Task: estimate the RPBE result for a Ti-for-Fe substitution in rhombohedral BFO (1 of 6 replaced) (remark: doubtful: the moment doesn't fit the electron count, so bands are partly filled on this k-mesh).
Answer: total spin moment per cell 4.299 μB and maximum local spin moment 3.809 μB

Q: What does DFT (PBEsol) give for a neutral Si vacancy in Ca3SiO in Imma (30-atom cell, from the pure elements)?
A: The defect formation enthalpy ΔH$_{f}$ is 3.3 eV.

Q: What does PW91 give for rock salt zirconium mononitride in #225?
A: The density of states N(E) averaged over approximately E$_{F}$ ± 0.2 eV is 0.327 states/eV per atom and the mean Fermi speed is 10.34 10⁵ m/s.

Task: estimate the RPBE result for a neutral N vacancy defect (site 3 of 4) in monoclinic AlBN$_{2}$ in #8 (32-atom supercell, -0.5% in-plane biaxial strain, (001)-oriented in the ordered crystal's frame, pure-element reservoirs) (remark: doubtful: it includes the strain energy of another functional's geometry).
Answer: defect formation enthalpy ΔH$_{f}$ 5.2 eV

Task: estimate the LDA+SOC result for trigonal HfSTe in #156.
Answer: density of states N(E) averaged over approximately E$_{F}$ ± 0.2 eV 0.247 states/eV per atom and mean Fermi speed 3.851 10⁵ m/s

Task: estimate the r2SCAN+rVV10 result for a free-standing 2D crystal of orthorhombic chromium sulfur bromide in #59 (1L).
Answer: cleavage energy 0.2 J m⁻²

Q: What does DFT (PBE) give for the neutral N interstitial in orthorhombic TiIrO$_{4}$ in #65 (24 atoms/cell)?
A: The density of states N(E) averaged over approximately E$_{F}$ ± 0.4 eV is 0.329 states/eV per atom.

Q: What does DFT (PBE) give for PbZr3O8 in Cmmm?
A: The electron band mass is 0.47 m_e.

Q: What does DFT-LDA give for the (110) surface of RuNi in P4/mmm (7.3 Å film) (remark: doubtful: it includes the strain energy of another functional's geometry)?
A: The specific surface energy is 3.1 J m⁻².

Task: estimate the SevenNet-l3i5 (machine-learned potential) result for RuCo5Ni in Cm.
Answer: polycrystalline shear modulus in the Voigt-Reuss-Hill approximation 88.59 GPa and aggregate Young's modulus Y (VRH) 232.6 GPa

Task: estimate the DFT (PBEsol) result for a neutral In vacancy defect in hafnium indium carbide MAX phase in #194 (32-atom supercell, elemental reference states).
Answer: defect formation enthalpy ΔH$_{f}$ 3.0 eV

Q: What does DFT (PBEsol) give for a (1 0 0)-oriented surface of tetragonal Ti$_{4}$CN in #119 (film thickness 4.2 Å)?
A: The work function Φ is 3.6 eV.